{"compound": "3C-GaP", "system": "complex of Cd on the Ga site and Zn on the Ga site, charge -1, spin 1/2, about Cs symmetry, nucleus: P with 4 Ga at 2.36 to 2.37 Å, 7.55 Å from the atom with the most spin", "method": "HSE06", "remark": "the isotropic part lacks core polarization", "isotropic hfcc a(³¹P) [MHz]": 12.5, "b(³¹P) (A∥ = a + 2b) [MHz]": 11.1}